Simulation summary

At the PBE+D3(BJ) level, a nanosheet of BiSbI₆ (R3, no. 146) (1-layer slab) shows a VBM depth below vacuum of 6.20 eV.
According to DFT-r2SCAN, the (010) GeSi₂N₄ surface (P2₁/m, no. 11) (film 7.4 angstroms in thickness) has a VBM depth below vacuum of 6.08 eV.
According to DFT (LDA), the (11-20) surface of InGaP2 (P3m1) (8.0 Å film) has a VBM depth below vacuum of 5.62 eV.
At the HSE06@PBE level, a nanosheet of BiAsSe₂Te (R3m, no. 160) (2 ML) (remark: doubtful) shows a VBM depth below vacuum of 5.60 eV.
In experiments on GaP (F-43m), the ionisation energy is 6 eV (approximate). According to PBEsol+D3(BJ), the (11-20) wurtzite gallium phosphide surface (film 9.7 angstroms in thickness) has a VBM depth below vacuum of 5.46 eV.
According to DFT (LDA), the (11-20) Zn₂SeTe surface (R3m, no. 160) (film 4.2 angstroms in thickness) has a VBM depth below vacuum of 5.62 eV.
At the PBE+D3(BJ) level, the (11-20) Al₂InP₃ surface (P3m1, no. 156) (film 7.9 angstroms in thickness) shows a VBM depth below vacuum of 5.59 eV.
At the PBE+D3(BJ) level, a nanosheet of Mo₃S₄Se₂ (Cm, no. 8) (2 ML) (remark: doubtful) shows a VBM depth below vacuum of 4.74 eV.
At the DFT-r2SCAN level, the (010) surface of SnGeN2 (Ima2) (3.8 Å film) shows a VBM depth below vacuum of 5.15 eV.
According to DFT-PBE, the (110) surface of CsRbGeF6 (F-43m) (9.5 Å film) has a VBM depth below vacuum of 8.17 eV.
According to DFT-PBE, the (100) AlGa₄As₅ surface (I-4, no. 82) (film 18.0 angstroms in thickness) has a VBM depth below vacuum of 4.95 eV.
At the PW91 level, a nanosheet of Zr₄S₄TeSe₃ shows a VBM depth below vacuum of 5.61 eV.
At the HSE06@PBE level, the (110) surface of zinc-blende SiGe (F-43m) (3.9 Å film, hydrogen-capped) shows a VBM depth below vacuum of 5.39 eV.
At the rev-vdW-DF2 level, the (11-20) CuCaP surface (P6₃/mmc, no. 194) (film 8.1 angstroms in thickness) shows a VBM depth below vacuum of 3.91 eV.
According to DFT-PBE, the (100) Pb₅S₄Se surface (C2/m, no. 12) (film 12.3 angstroms in thickness) has a VBM depth below vacuum of 4.79 eV.
At the DFT-PBE level, the (010) GaCuSSe surface (Cc, no. 9) (film 7.8 angstroms in thickness) shows a VBM depth below vacuum of 5.24 eV.